Calculated properties

Task: estimate the r2SCAN+rVV10 result for a surface Ru atom (bonded to 9 Ru, and to 2 C and Ni of the adsorbate; 0.1 Å above the adsorbate-free surface's top heavy atom) beside intact adsorbed NiCp2 on adsorbate-free Ru (0001) facet (θ = 0.99 nm⁻²) (remark: partly dissociated, with a bond stretched by over 18%).
Answer: shortest Ru–Ru bond length 2.63 Å, upper end of the Ru–Ru bond-length range 2.86 Å, shortest Ru(surface)–C(adsorbate) bond length 2.33 Å, length of the longest ruthenium–carbon bond to the adsorbed species 2.35 Å and ruthenium–nickel bond distance to the adsorbate 2.68 Å